Calculated properties

When ScGa3O6 (C2/m) is calculated with r2SCAN, the formation energy is -2.52 eV per atom. We ran r2SCAN on HfNb2O5 (P-1) and found that its theoretical band gap is 0.00 eV. We ran r²SCAN+U on MnPoO3 (Pbca) and found that its density is 7.30 g/cm³ and its energy above competing phases is 92 meV/atom. We ran r2SCAN on Ga6Se (P21/c) and found that its theoretical band gap is 0.00 eV. We ran r²SCAN+DMFT at 600 K on Na2La2TiV3O12 (R32) (double counting: following, bands: r2scan, kelvin: 600) and found that its magnetic ions' share of the states at the poorer edge of the gap by DMFT, taken as 0 if there is no gap or a wide band sets it is 0.00 %. When Mn2CuZn (P4mm) is calculated with r2SCAN, the volume is 13.5 Å³ per atom. We ran r2SCAN on TaSiO4 (P21) and found that its formation energy is -2.91 eV per atom. When Rh3PtZn3Ge (R3m) is calculated with r2SCAN, the net magnetic moment is 0.00 μB per atom. We ran G0W0@r²SCAN on CsAg(NO3)F (P-6m2) and found that its least direct gap by G0W0 from r2SCAN is 5.79 eV and its excess of the least direct gap over the band gap by G0W0 from r2SCAN is 0.73 eV. When Pd3InSi4 (C2/m) is calculated with r2SCAN, the density is 6.53 g/cm³, the energy above competing phases is 97 meV/atom, the cohesive energy is 4.49 eV/atom and the states at Fermi level is 0.29 per eV per atom. We ran r2SCAN on InCrS2 (P63/mmc) (remark: the magnetic order is undecided) and found that its net magnetic moment is 0.75 μB per atom. We ran r2SCAN on CsCoPdAs2 (I-4m2) and found that its formation energy is -0.41 eV per atom. When PtSc2ZrO6 (C2/m) is calculated with r2SCAN, the density is 6.47 g/cm³ and the cohesive energy is 6.70 eV/atom. We ran r²SCAN+rVV10 on Cu4(SO4)Te (P1) and found that its formation energy is -0.72 eV per atom. We ran r²SCAN+U on MnHfO3 (P63cm) and found that its bulk modulus is 178 GPa. We ran r2SCAN on the (211) surface of CsCl-type RuSi (Pm-3m) and found that its work function is 4.83 eV. We ran r2SCAN on alpha-cristobalite SiO2 (P41212) and found that its theoretical band gap is 6.36 eV. As measured, SiO2 (amorphous, fused silica) has a band gap of 9.0 eV (298 K). We ran r2SCAN on Mg3B2N4 (Pnna) and found that its volume is 14.4 Å³ per atom. We ran r²SCAN+rVV10 on the (001) facet of K2AsSe3 (C2/m) (remark: perhaps lowered by a distortion) and found that its surface energy is 0.28 J/m². We ran HSE06 on defect chalcopyrite ZnGa2Se4 and found that its formation energy is -0.78 eV per atom. We ran r²SCAN+rVV10 on Bi2IrO7 (P21/c) and found that its largest atomic moment is 0.57 μB, its magnetisation is 0.01 T, its size of the spin polarisation at Fermi level is 25 % and its lead of parallel spins over the best other order is -32 meV per magnetic atom. We ran r2SCAN on Fe2Ru3Ga (P4/mmm) and found that its twist of the spin spiral is 317 ° per nm, its period of the spin spiral is 11 Å and its angle from collinear of the spiral's nearest spins that turn is 67 °. When Be3(BO3)(CO3)(OH) (P21) is calculated with HSE06, the volume is 10.9 Å³ per atom. When LiFeAs (P4/nmm) is calculated with r2SCAN, the net magnetic moment is 0.00 μB per atom. We ran r²SCAN+U, by a search for non-collinear orders on K2Sr6CrTi4Os3O24 (R-3m) and found that its net moment with spins free to turn is 2.45 μB per formula unit. When AuIrO2 (R-3m) is calculated with r2SCAN, the net magnetic moment is 0.00 μB per atom. We ran HSE06 on Na2NiAlO4 (Imma) and found that its theoretical least direct gap is 2.20 eV. When MnIr3Ga2 (P-3m1) is calculated with r2SCAN, the bulk modulus is 240 GPa. When L12 Fe3Pd (Pm-3m) (u: 7.0, double counting: fixed, bands: r2scan, kelvin: 600) is calculated with r²SCAN+DMFT at 600 K with U = 7 eV and a fixed double counting, paramagnetic, the paramagnet's gap by DMFT is 0.0 eV, the paramagnet's largest lasting local moment along one axis by DMFT is 2.21 μB and the largest instantaneous local moment along one axis by DMFT is 2.59 μB. We ran r2SCAN on Mn6FeIr4Ga (I-4m2) and found that its density is 12.31 g/cm³, its energy above competing phases is 34 meV/atom, its cohesive energy is 4.99 eV/atom and its states at Fermi level is 0.42 per eV per atom. When Cs2BaTiSe5 (P21) (gap: HSE06, wavelength: 589, thickness: 500) is calculated with an independent-particle absorption spectrum (r²SCAN, shifted to HSE06's gap), the theoretical height of the onset of absorption above the band gap is 0.33 eV, the refractive index at 589 nm is 2.55 and the birefringence at 589 nm is 0.207. We ran HSE06 on Be4SiP4 (P63mc) and found that its theoretical least direct gap is 0.55 eV.